1. amorphous Si₄₀O₇₀ cell representing SiOₓ at x = 1.75, reaction Si-Si + H2 → Si-H + H-Si of one molecule with one Si-Si bond, after reaction, typical Si–Si bond of 2.35 Å (attacked Si: 3 O, 1 Si, leaving Si: 3 O, 1 Si at 105°, 112°, 116° to the bond): r2SCAN+rVV10 (remark: the glass is a bond-switching model) Si–Si distance between the attacked center and the leaving atom 3.87 angstrom, internuclear distance r between the target silicon and the molecule's hydrogen atom that attacks it 1.45 angstrom, H(attacking)–H(transferred) distance 4.09 angstrom, distance of the transferred hydrogen atom from the leaving silicon atom 1.46 angstrom